Simulation summary

When La3GaAl4O12 in Cm is calculated with HSE, the volume is 13.3 Å³ per atom.